{"compound": "low-density amorphous InGaZnO₄ (5.53 g/cm³)", "system": "O atom (bonded to 2 In and 1 Zn; 3.02 Å from the defect) at an O vacancy (charge 0; the missing O was bonded to 2 In and 1 Ga; nearest metals In at 1.5 Å, In at 2.0 Å, Ga at 2.9 Å, Ga at 3.2 Å and In at 3.2 Å)", "method": "LAK on r2SCAN geometries", "remark": "such values missed their lab check; a learned potential made the glass", "¹⁷O quadrupole coupling C_Q (eQV_zz/h) [MHz]": 4.82}